First-principles data

Task: estimate the SevenNet-0 (machine-learned potential) result for CaH2 [Fm-3m, No. 225] (started as Pa-3).
Answer: E − E_rutile -133.3 meV/atom